According to r²SCAN ΔSCF on r²SCAN+rVV10 geometries, an O atom (in C5MoO5; bonded to C; 3.6 Å above the adsorbate-free surface's top heavy atom; one of 2 alike) of reacted Mo(CO)6 (split into C5MoO5 (on Mo and O) and CO (on Mo)) on Mo(110), with half a layer of O in threefold hollows (2×1) (coverage 0.89 per nm²) (remark: its lab check passed, but had no case like this; other products may be lower) has a core-level O 1s binding energy (from the Fermi level, calibrated to one measured line) of 532.72 eV. At the RPBE on rescaled r²SCAN geometries level, a free-standing 0.78 nm diameter [110] nanowire of Al3Sc (Pm-3m) (16 atoms per repeat, as Al12Sc4, 300 K, current along the wire) (remark: not checked against measurements; functionals differ widely on its moments; its moments gain little, and may vanish with more k-points) shows a ballistic conductance (Fermi level shifted by -0.2 eV) of 3.16 G₀, a ballistic conductance (Fermi level shifted by -0.1 eV) of 3.36 G₀, a ballistic conductance (Fermi level shifted by +0.1 eV) of 4.99 G₀ and a ballistic conductance (Fermi level shifted by +0.2 eV) of 5.01 G₀.